Simulation summary

Na2CoSe2 (space group Ibam, orthorhombic), spins 120° spiral; LDA; net magnetic moment μ 0.00 Bohr magnetons per atom
AgCu4CoSn2 (space group Pmm2), +2% biaxial strain in the (010) plane; PBEsol (remark: doubtful); net magnetic moment μ 0.07 Bohr magnetons per atom
Co2Au5Si (space group Pbam, orthorhombic); PBEsol+SOC; net magnetic moment μ 0.24 Bohr magnetons per atom
U2Ni3Al (space group P63/mmc), +0.8% uniaxial strain along [11-20]; r2SCAN; net magnetic moment μ 0.56 Bohr magnetons per atom
FePdNi (space group Cmcm); r2SCAN; net magnetic moment μ 1.35 Bohr magnetons per atom
Mo2VTe6 (space group C2/m, monoclinic); LDA; net magnetic moment μ 0.16 Bohr magnetons per atom
Fe3Ni5 (space group R-3m), -0.8% biaxial strain in the (0001) plane; PBEsol; net magnetic moment μ 1.31 Bohr magnetons per atom
CoNi4 (space group Immm, orthorhombic); PBEsol; net magnetic moment μ 0.83 Bohr magnetons per atom
CaUSi4 (space group C2/c, monoclinic); PBEsol; net magnetic moment μ 0.39 Bohr magnetons per atom
V2Hf2S5Se3 (space group Pm); HLE17; net magnetic moment μ 0.19 Bohr magnetons per atom
Ba2MnO3 (space group P-3m1, trigonal), at 8 GPa; PBEsol; net magnetic moment μ 0.83 Bohr magnetons per atom
Co2Cu4AgMg (space group Pmm2), on the lattice of Co2Cu4AgAl; r2SCAN; net magnetic moment μ 0.39 Bohr magnetons per atom
WCoNi6 (space group P4/mmm); LDA (VWN); net magnetic moment μ 0.34 Bohr magnetons per atom
Fe2TlTe3 (space group Cmcm, orthorhombic), spins up-up-down-down; PBEsol; net magnetic moment μ 0.00 Bohr magnetons per atom
MnSe (space group P-3m1, trigonal), -1% biaxial strain in the (0001) plane; r2SCAN; net magnetic moment μ 0.00 Bohr magnetons per atom
MnRu2Sb (space group Fm-3m, cubic); r2SCAN+SOC; net magnetic moment μ 1.02 Bohr magnetons per atom
InRuO3 (space group Pnma, orthorhombic); TM; net magnetic moment μ 0.20 Bohr magnetons per atom
VCo5Cu2 (space group I4/mmm, tetragonal); WC (remark: doubtful); net magnetic moment μ 0.59 Bohr magnetons per atom
PuCo2 (space group Fd-3m, cubic); PBEsol+SOC (remark: doubtful: the run may have ended in a false, metastable or unconverged electronic or spin state); net magnetic moment μ 0.00 Bohr magnetons per atom
Ir2Co8Ni (space group C2/m, monoclinic); r2SCAN; net magnetic moment μ 1.57 Bohr magnetons per atom
Cu2RhCo4Ni (space group P4/mmm, tetragonal); rVV10; net magnetic moment μ 1.04 Bohr magnetons per atom
Sr2FeWSe6 (space group Fm-3m, cubic); LDA; net magnetic moment μ 0.36 Bohr magnetons per atom
Fe5Ge (space group P4/mmm, tetragonal); r2SCAN+rVV10; net magnetic moment μ 2.14 Bohr magnetons per atom
Ti2Mn2VNiAl2 (space group P-4m2, tetragonal); PBEsol (remark: doubtful); net magnetic moment μ 0.01 Bohr magnetons per atom